Computed values

Q: What does HSE give for interstitial H near the a-HfO2/a-InGaZn4O7 interface (distance to interface 1 = 5.8 Å, in a-InGaZn4O7, CN(O) = 1 at q = +1, CN(In) = 1 at q = -1) (remark: one site in one model; one charge is only metastable; the glass itself may hold the carrier; this method missed its lab check)?
A: The ε(+1/-1) − E_VBM, a-InGaZn4O7 is 3.18 eV, the (+1/-1) charge transition level below the CBM of amorphous InGaZn4O7 is -0.71 eV, the ε(+1/-1) − E_VBM, a-HfO2 is 2.87 eV and the (+1/-1) charge transition level below the CBM of amorphous HfO2 is 2.68 eV.

Q: What does HSE give for missing O atom with 2 H atoms added, near the boundary of amorphous Al2O3 on amorphous InGaZn4O7 (in the amorphous InGaZn4O7, 6.4 Å away from interface 1) (remark: one site in one model; one charge is only metastable; the glass itself may hold the carrier; the passivant doesn't stay bonded at the defect; includes a wider rearrangement of the stack; this method missed its lab check)?
A: The ε(+4/+3) − E_VBM, a-InGaZn4O7 is 2.72 eV.